Computed values

Compound; Space group; experimental value; Functional; Remark; Energy of formation [eV per atom]
B12SiC; R3m; -; BEEF-vdW; -; 0.0
ZnCr4; I4/m; -; MACE-MPA-0 (machine-learned potential); -; 0.2
Na2ZnO2; I4/mmm; Na2ZnO2 (phase not stated): formation enthalpy = -188 kcal/mol (298 K); DFT-LDA; doubtful: it includes the strain energy of another functional's geometry; -1.5
VZr2Ti; F-43m; -; GGA-PBEsol; -; 0.2
MoZnN2; P63/mmc; -; HSE; -; -0.3
Hg6MgSe5Te2; R3m; -; r²SCAN; -; -0.4
CaMgBa2Se4; P2/m; -; r²SCAN; -; -2.0
SrAsPN4; Cc; -; DFT-LDA; doubtful: it includes the strain energy of another functional's geometry; -0.7
BaNi2Ti2O7; I4/mmm; -; r²SCAN; not the ground state; -2.6
Au2Ti; I4/mmm; -; GGA-PBEsol; -; -0.5
BaCaTe2; R3m; -; MACE-MPA-0 (machine-learned potential); -; -1.7
Ag2RbPS4; I-42m; -; r2SCAN+SOC; -; -0.6
Pb2K2S3; C2/m; -; DFT-LDA; -; -0.8
Ru6CrTi; P4/mmm; -; DFT-LDA; doubtful: it includes the strain energy of another functional's geometry; 0.0
RuBaP; P4/nmm; -; SCAN; doubtful: it includes the strain energy of another functional's geometry; -1.0
GaAuYLi; F-43m; -; r²SCAN; -; -0.6
Sn3S2Se2Te2; P3m1; -; r2SCAN+rVV10+SOC; -; -0.3
Ti3WN4; Pmm2; -; r²SCAN; -; -1.4
Cu2LaBaSb2; P-3m1; -; WC; -; -0.7
BiAlZn2O6; R3; -; OFR2; doubtful: it includes the strain energy of another functional's geometry; -1.7
TaNaCs2Se4; I-42m; -; MACE-MPA-0+D3(BJ) (machine-learned potential); -; -1.1
HgNiYGe2; I-4m2; -; r²SCAN; -; -0.3
CuPt5; P-62m; -; SCAN+rVV10; -; 0.0
PtRh2Al4; Cmmm; -; rev-vdW-DF2; -; -0.9